Simulation summary

Task: estimate the r2SCAN-D4//ωB97X-D3(BJ) result for the gas-phase dissociative electron attachment e⁻ + SnH3(OMe) → SnH2(OMe)⁻ + H (remark: not checked against measurements).
Answer: thermochemical threshold at 0 K 0.87 eV

Q: What does r2SCAN-D4//ωB97X-D3(BJ) give for the gas-phase dissociative electron attachment e⁻ + InMeI → InMe⁻ + I (remark: not checked against measurements)?
A: The thermochemical threshold at 0 K is 1.59 eV.

Task: estimate the r2SCAN-D4//ωB97X-D3(BJ) result for the gas-phase ion-pair formation e⁻ + SiH3(vinyl) → SiH2(vinyl)⁺ + H⁻ + e⁻ (remark: not checked against measurements).
Answer: thermochemical threshold at 0 K 10.26 eV

Task: estimate the r2SCAN-D4//ωB97X-D3(BJ) result for the gas-phase ion-pair formation e⁻ + IrH2 → IrH⁺ + H⁻ + e⁻ (remark: not checked against measurements).
Answer: thermochemical threshold at 0 K 11.27 eV

Q: What does PBE0-D3(BJ)//ωB97X-D3(BJ) give for the dissociation of gas-phase ZnCl2(C2H4) on electron capture into neutral Cl and a loose fragment complex of overall formula ZnCl(C2H4)⁻ (remark: not checked against measurements)?
A: The thermochemical threshold at 0 K is 2.44 eV.

Task: estimate the r2SCAN-D4//ωB97X-D3(BJ) result for dissociative ionization of gaseous C2F5Br into C2F5 + Br⁺ + 2 e⁻ by electron impact (parent molecule: bromopentafluoroethane).
Answer: thermochemical threshold at 0 K 14.65 eV

Q: What does CCSD(T)//ωB97X-D3(BJ) give for F atom elimination from MoSF4 upon gas-phase electron capture to leave the MoSF3⁻ anion (remark: not checked against measurements; some of this molecule's thresholds have a large triples correction)?
A: The thermochemical threshold at 0 K is 1.90 eV.

Task: estimate the CCSD(T)//ωB97X-D3(BJ) result for the gas-phase dissociative electron attachment e⁻ + MgCl(OEt) → Mg(OEt)⁻ + Cl (remark: not checked against measurements).
Answer: thermochemical threshold at 0 K 3.56 eV

Q: What does ωB97M-V//ωB97X-D3(BJ) give for the gas-phase dissociative electron attachment e⁻ + CH2FCH2 → C2H3F + H⁻ (parent molecule: 2-fluoroethyl radical) (remark: not checked against measurements)?
A: The thermochemical threshold at 0 K is 0.60 eV.

Q: What does ωB97M-V//ωB97X-D3(BJ) give for H atom elimination from TiHF3 upon gas-phase electron capture to leave the TiF3⁻ anion (remark: not checked against measurements)?
A: The thermochemical threshold at 0 K is 1.25 eV.

Q: What does CCSD(T)//ωB97X-D3(BJ) give for the gas-phase dissociative ionization e⁻ + styrene → Ph + C2H3⁺ + 2 e⁻?
A: The thermochemical threshold at 0 K is 13.56 eV.

Q: What does r2SCAN-D4//ωB97X-D3(BJ) give for the gas-phase dissociative electron attachment e⁻ + TeMe(vinyl) → TeMe⁻ + C2H3 (remark: not checked against measurements)?
A: The thermochemical threshold at 0 K is 0.87 eV.